Calculated properties

Task: estimate the rev-vdW-DF2 result for the reaction CNH* → CN* + H* on Rh(111) (remark: not checked against measurements).
Answer: reaction energy with each species adsorbed separately 0.21 eV